First-principles data

crystal & space group & system & functional & remark & ω$_{max}$(Γ) [1/cm] \\
\hline
tantalum(IV) sulfide & - & free-standing 2D crystal & DFT-LDA & without LO-TO splitting & 378 \\
Sc2InSe & P63/mmc & - & PET-OMat-S (machine-learned potential) & without LO-TO splitting & 255 \\
Ca4MgTe5 & R-3m & - & PET-OMat-S+D3(BJ) (machine-learned potential) & without LO-TO splitting & 248 \\
Hf$_8$Ru$_3$Au & P4/mmm, no. 123 & - & HSE06 hybrid DFT & without LO-TO splitting & 190 \\
TaPtGe & P2$_1$/m, no. 11 & - & HSE06 hybrid DFT & without LO-TO splitting & 253 \\
C$_{18}$H$_{14}$O$_2$Te$_2$ & P$\bar{1}$, no. 2 & - & rVV10 & without LO-TO splitting & 3086 \\
K2TaBr6 & Fm-3m & - & WC & without LO-TO splitting & 219 \\
Fe$_3$N$_2$ & R$\bar{3}$c, no. 167 & - & HSE06 hybrid DFT & without LO-TO splitting & 630 \\